formula, symmetry, system, functional, result
Cu3NbSe3S, R3m, -, DFT (r2SCAN), effective mass of the hole polaron 0.84 m0
hexagonal HfFeSn, #189, -, r2SCAN+SOC, orbital moment of Hf for c-axis magnetisation -0.011 Bohr magnetons; m_orb(Hf) for M ∥ [120] -0.005 Bohr magnetons
tetragonal Sr2CaLaPt, #123, -, DFT (r2SCAN), lanthanum electric field gradient (Vzz) -8.33 ×10²¹ V/m²; absolute value of the nuclear quadrupole coupling constant of lanthanum 41.5 MHz; highest La NQR frequency 8.89 MHz
Nb7Co6 mu phase, -, -, r2SCAN+SOC, magnetocrystalline anisotropy K 0.46 MJ/m³; E_MCA 0.089 meV per magnetic atom
hexagonal WFeB4, #187, -, DFT (r2SCAN), transverse contraction ratio 0.14
monoclinic CaAlSiO4F, #15, "titanium substitutional on aluminum, optimal growth conditions for forming the defect", r2SCAN with HSE06 band edges, "defect formation energy ΔHD,q (q = 0, EF = EV) 0.62 eV"
tetragonal La2Pd4GaSb3, #115, -, DFT (r2SCAN), bulk/shear modulus ratio 3.80
orthorhombic Mn3Fe, #63, -, r2SCAN+SOC, orbital moment of Fe for a-axis magnetisation 0.046 Bohr magnetons; orbital moment of Fe for c-axis magnetisation 0.043 Bohr magnetons
tetragonal MnGe2O6, #136, -, r2SCAN+SOC, magnetocrystalline anisotropy K -0.15 MJ/m³; E_MCA -0.079 meV per magnetic atom
ScTi2VO6, P1, -, r2SCAN+U, "r.m.s. amplitude of vibration of vanadium parallel to the a axis at 298 K 0.064 Å; rms vibrational amplitude of V in the b direction at 298 K 0.063 Å; root mean square atomic displacement (V, ∥ c, 298 K) 0.063 Å; r.m.s. amplitude of vibration of oxygen parallel to the a axis at 298 K 0.072 Å; rms vibrational amplitude of O in the b direction at 298 K 0.071 Å; root mean square atomic displacement (O, ∥ c, 298 K) 0.074 Å"
rhombohedral Lu3ScO6, #148, "scandium self-interstitial, optimal growth conditions for forming the defect", r2SCAN with HSE06 band edges, "defect formation energy ΔHD,q (q = +1, EF = EV) -1.29 eV"
orthorhombic YMn3Ni2, #38, -, DFT (r2SCAN), volume 16 Å3/atom